At the r2SCAN+D3(BJ) level, CuPt-ordered In$_{0.5}$Ga$_{0.5}$As (+4.5% equibiaxial strain in (0001)) shows an energy relative to the unstrained cell of 40.41 meV/atom and a mean in-plane stress, positive in tension of 5.327 GPa. At the LAK level, ordered W$_{0.5}$Mo$_{0.5}$ (space group Cmmm) (-1.5% equibiaxial strain in (010)) (remark: doubtful) shows an energy relative to the unstrained cell of 11.72 meV/atom. At the PET-OMat-S (machine-learned potential) level, Ni3Cu3Sn2 (space group Pmm2) (+1% biaxial strain in the (100) plane) shows an energy relative to the unstrained cell of 1.714 meV/atom and a mean in-plane stress, positive in tension of 2.027 GPa. According to PBE+D3(BJ), ordered W$_{0.75}$Mo$_{0.25}$SeTe (space group Pmm2) (-2% [001] uniaxial strain) has an energy relative to the unstrained cell of 4.512 meV/atom and a uniaxial stress, positive in tension of -3.207 GPa. According to DFT-PBEsol, Ag2 Ba1 S4 Sn1 (space group I222) (+1% equibiaxial strain in (001)) has an energy relative to the unstrained cell of 1.185 meV/atom and a mean in-plane stress, positive in tension of 0.835 GPa. According to DFT-PBE, Al1 B2 N3 (space group Cm) (+2% uniaxial deformation along [001], cell otherwise fixed) has an energy relative to the unstrained cell of 6.482 meV/atom and a uniaxial stress, positive in tension of 11.92 GPa. At the MACE-MPA-0 (machine-learned potential) level, ordered Cd$_{0.5}$Zn$_{0.5}$MnTe$_2$ (space group Cm) (+2% biaxial (001) strain at constant perpendicular cell length) shows an energy relative to the unstrained cell of 6.912 meV/atom and a mean in-plane stress, positive in tension of 1.635 GPa. At the MACE-MPA-0+D3(BJ) (machine-learned potential) level, Mg2 O7 Zn5 (space group R3m) (+0.5% equibiaxial strain in (10-10)) shows an energy relative to the unstrained cell of 0.362 meV/atom and a mean in-plane stress, positive in tension of 0.951 GPa.